We ran r²SCAN on an O atom (bonded to 1 In and 3 Zn; 2.95 Å from the defect) at an O vacancy (charge +2; the missing O was bonded to 2 In and 1 Zn; nearest metals In at 2.3 Å, Zn at 2.3 Å, In at 2.7 Å, Zn at 2.8 Å and Zn at 2.9 Å) in amorphous InZnO_x (In/Zn = 1/3) (remark: such values missed their lab check; a learned potential made the glass) and found that its electric quadrupole coupling constant C_Q of the O-17 nucleus is 2.87 MHz and its quadrupole asymmetry parameter η is 0.27.
When an O atom (of a hydroxyl; neighbours Zn at 2.12 Å (which has 4 O), In at 2.22 Å (6 O), In at 2.38 Å (4 O); H at 0.975 Å; 0.98 Å from the defect) at interstitial H (charge -1; as a hydroxyl; nearest metals Zn at 2.7 Å, Ga at 2.7 Å, Zn at 2.7 Å, In at 2.8 Å and In at 3.0 Å) in amorphous indium gallium zinc oxide with an atomic ratio of In:Ga:Zn = 4:2:3 is calculated with HSE06 on r²SCAN geometries (remark: such values missed their lab check; a learned potential made the glass; metals trap two of the electrons, and in HSE06 such forms are almost never as stable as charge +1; includes a lasting rearrangement of the glass), the electric quadrupole coupling constant C_Q of the O-17 nucleus is -5.57 MHz and the quadrupole asymmetry parameter η is 0.62.
When an O atom (bonded to 2 In and 1 Ga; 2.94 Å from the defect) at interstitial H (charge +1; as a hydroxyl; nearest metals Ga at 2.4 Å, In at 2.7 Å, In at 2.8 Å, Ga at 2.9 Å and Zn at 3.0 Å) in amorphous indium gallium zinc oxide with an atomic ratio of In:Ga:Zn = 2:1:1 is calculated with LAK on r²SCAN geometries (remark: such values missed their lab check; a learned potential made the glass), the electric quadrupole coupling constant C_Q of the O-17 nucleus is 4.78 MHz.
We ran r²SCAN with semicore states on an O atom (bonded to 2 In and 1 Zn at 1.97 to 2.06 Å) in a-InGaZnO4 at a low density of 5.24 g/cm³ (pristine, quenched model 7) (remark: such values missed their lab check; a learned potential made the glass) and found that its electric quadrupole coupling constant C_Q of the O-17 nucleus is 2.97 MHz.
We ran HSE06 on r²SCAN geometries on an O atom (bonded to 1 In and 2 Ga; 3.03 Å from the defect) at an O vacancy holding two H (charge 0; as two H on metals; the missing O was bonded to 1 In, 1 Ga and 2 Zn; nearest metals In at 1.9 Å, Zn at 2.4 Å, Zn at 2.4 Å, Ga at 2.7 Å and Zn at 3.4 Å) in amorphous indium gallium zinc oxide with an atomic ratio of In:Ga:Zn = 1:1:2 (remark: such values missed their lab check; a learned potential made the glass; includes a lasting rearrangement of the glass) and found that its electric quadrupole coupling constant C_Q of the O-17 nucleus is 5.99 MHz.
We ran r²SCAN with semicore states on an O atom (bonded to 2 In, 1 Ga and 1 Zn at 1.95 to 2.19 Å) in amorphous In-Ga-Zn oxide (In:Ga:Zn = 3:2:1) (defect-free, quenched sample 2) (remark: such values missed their lab check; a learned potential made the glass) and found that its electric quadrupole coupling constant C_Q of the O-17 nucleus is 1.80 MHz.
When an O atom (bonded to 4 In; 3.37 Å from the defect) at interstitial H (charge +1; as a hydroxyl; nearest metals In at 2.5 Å, In at 2.6 Å, In at 2.9 Å, In at 3.1 Å and In at 3.3 Å) in In2O3 with an amorphous structure is calculated with r²SCAN (remark: such values missed their lab check; a learned potential made the glass; the structure isn't a minimum in HSE06), the electric quadrupole coupling constant C_Q of the O-17 nucleus is 1.48 MHz and the quadrupole asymmetry parameter η is 0.85.
We ran HSE06 on r²SCAN geometries on an O atom (bonded to 3 In and 1 Zn; 2.80 Å from the defect) at interstitial H (charge -1; as H on metal; nearest metals Zn at 1.8 Å, In at 2.0 Å, In at 2.1 Å, Zn at 3.2 Å and In at 3.3 Å) in amorphous indium gallium zinc oxide with an atomic ratio of In:Ga:Zn = 10:1:1 (remark: such values missed their lab check; a learned potential made the glass; usually not the lowest form at this charge) and found that its electric quadrupole coupling constant C_Q of the O-17 nucleus is 2.47 MHz.
We ran HSE06 on r²SCAN geometries on an O atom (bonded to 1 In, 1 Ga and 1 Zn; 3.77 Å from the defect) at an O vacancy holding two H (charge +2; as one H on metal and a hydroxyl; the missing O was bonded to 2 In and 1 Ga; nearest metals Ga at 1.8 Å, In at 2.2 Å, In at 2.4 Å, Ga at 3.4 Å and Zn at 3.5 Å) in amorphous indium gallium zinc oxide with an atomic ratio of In:Ga:Zn = 3:1:2 (remark: such values missed their lab check; a learned potential made the glass) and found that its electric quadrupole coupling constant C_Q of the O-17 nucleus is 4.81 MHz.
When an O atom (bonded to 2 Ga and 1 Zn; 3.07 Å from the defect) at an O vacancy (charge 0; the missing O was bonded to 1 In and 3 Ga; nearest metals Ga at 1.4 Å, Ga at 1.5 Å, Ga at 2.4 Å, In at 2.4 Å and Ga at 3.2 Å) in amorphous indium gallium zinc oxide with an atomic ratio of In:Ga:Zn = 1:3:2 is calculated with r²SCAN (remark: such values missed their lab check; a learned potential made the glass; the sign means little, as η is near 1), the electric quadrupole coupling constant C_Q of the O-17 nucleus is -4.22 MHz and the quadrupole asymmetry parameter η is 0.99.
We ran LAK on r²SCAN geometries on an O atom (bonded to 4 In; 2.96 Å from the defect) at an O vacancy holding one H (charge -1; as H on metal; the missing O was bonded to 3 In and 1 Ga; nearest metals Ga at 1.7 Å, In at 2.4 Å, In at 2.6 Å, In at 2.9 Å and In at 3.4 Å) in amorphous indium gallium zinc oxide with an atomic ratio of In:Ga:Zn = 3:1:1 (remark: such values missed their lab check; a learned potential made the glass; it may ionize in a larger cell; metals trap two of the electrons, and in HSE06 such forms are almost never as stable as charge +1; includes a lasting rearrangement of the glass) and found that its electric quadrupole coupling constant C_Q of the O-17 nucleus is 1.30 MHz.